r²SCAN+rVV10 predicts that Ti2ZrMoSe3S5 in Cm has an average bond length from Se to its 3 closest atoms of 2.572 Å and an average bond length from S to its 3 closest atoms of 2.475 Å.